DFT results

Q: What does HSE06 give for a Mn(Zr) center in monoclinic ZrO2 in P2_1/c, No. 14 (charge -2, spin 5/2, about C1 symmetry, nucleus: O with 2 Zr at 1.97 to 2.08 Å and 1 Mn at 2.09 Å, 2.09 Å from the atom with the most spin)?
A: The p-orbital spin population in the atom's PAW sphere is 0.020 electrons.

Q: What does HSE06 give for N on O's site next to interstitial Cu in monoclinic HfO2 in P21/c (charge -1, spin 1/2, on the O site with 4 Hf at a mean 2.20 Å, about C1 symmetry, nucleus: O with 4 Hf at 2.06 to 2.34 Å and 1 Cu at 2.24 Å, 2.24 Å from the atom with the most spin) (remark: this charge is never the stable one)?
A: The p-orbital spin population in the atom's PAW sphere is 0.041 electrons.

Task: estimate the HSE06 result for the Li(Ga)–Fe(Ga) center in monoclinic Ga2O3 (charge -1, spin 2, on the Ga site with 4 O at a mean 1.84 Å and the Ga site with 6 O at a mean 2.00 Å, about C1 symmetry, nucleus: O with 1 Fe at 1.70 Å, 1 Ga at 2.03 Å and 1 Li at 2.09 Å, 1.7 Å from the atom with the most spin).
Answer: p-orbital spin population in the atom's PAW sphere 0.061 electrons

Task: estimate the HSE06 result for the Si(Al)–Ga(Al) center in α-Al2O3 (charge 0, spin 1/2, about C3 symmetry, nucleus: O with 3 Al at 1.81 to 1.91 Å and 1 Ga at 1.96 Å, 1.96 Å from the atom with the most spin, mean of 3 alike) (remark: this charge is never the stable one).
Answer: p-orbital spin population in the atom's PAW sphere 0.080 electrons

Task: estimate the HSE06 result for O on N's site next to a vacancy of B in h-BN in P63/mmc (at the measured lattice, charge -1, spin 1/2, about C2v symmetry, nucleus: O with 2 B at 1.36 to 1.37 Å, part of the defect, 2.71 Å from the atom with the most spin).
Answer: p-orbital spin population in the atom's PAW sphere -0.001 electrons

Task: estimate the HSE06 result for a Sb(N) center in AlN (aluminum nitride) (charge +3, spin 3/2, about C3v symmetry, nucleus: N with 4 Al at 1.82 to 1.91 Å, 3.42 Å from the atom with the most spin, mean of 3 alike) (remark: the ground state is unsure).
Answer: p-orbital spin population in the atom's PAW sphere 0.035 electrons